First-principles data

Crystal & System & Theory & Remark & Result \\
\hline
InGaZnO$_{4}$ (amorphous) & O atom (bonded to 1 In and 2 Ga at 1.86 to 2.15 Å), defect-free, melt-quenched sample 3 & HSE06 on r²SCAN geometries & such values missed their lab check; a learned potential made the glass; the sign means little, as η is near 1 & ¹⁷O quadrupole coupling constant (C_Q) -4.31 MHz \\
gaseous CoH2Cl⁺ & quartet, rearranged, cation of: chlorodihydridocobalt & ωB97X-D3(BJ) & - & ω_1 (harmonic, 6 modes in ascending order) 81 cm-1; ω_2 (harmonic, 6 modes in ascending order) 194 cm-1; ω_3 (harmonic, 6 modes in ascending order) 496 cm-1; ω_4 (harmonic, 6 modes in ascending order) 747 cm-1; ω_5 (harmonic, 6 modes in ascending order) 1086 cm-1; ω_6 (harmonic, 6 modes in ascending order) 3937 cm-1 \\
gas-phase dissociative ionization e⁻ + BMe3(NCMe) → BMe2(NCMe) + CH3⁺ + 2 e⁻ & NCMe: acetonitrile & r²SCAN-D4//ωB97X-D3(BJ) & not checked against measurements & thermochemical reaction threshold ΔE(0 K) 12.40 eV \\
freestanding (011)-oriented ZrO$_{2}$ thin film 8 cation layers thick, cut from the ferroelectric orthorhombic Pca2_1 phase & polar axis ∥ c, 1×2 cell (76 Å²), F⁻ added on the (+) face and O→F substitution on the (−) face, 1 each per cell & PBEsol on r²SCAN+rVV10 geometries & not checked against measurements & parent bulk phase energy with the monoclinic (P21/c) bulk set to zero 52.3 meV per cation \\